F6FeK2Mn (P21/m) by PBE+U -> theoretical gap between filled and empty bands at the mesh's k-points, which can be wider than the band gap (0 if under 0.1 eV) 3.42 eV
La2O10Tl2V3 (I4/mmm) by r²SCAN -> theoretical gap between filled and empty bands at the mesh's k-points, which can be wider than the band gap (0 if under 0.1 eV) 0.00 eV